First-principles data

tetragonal Au5Rb4Fr (No. 123) by r²SCAN => distance between the nearest rubidium and gold atoms 3.54 Å, distance between the nearest francium and gold atoms 3.73 Å
tetragonal AgIr3La2Ge4 (No. 115) by r²SCAN => heat of formation -0.73 eV/atom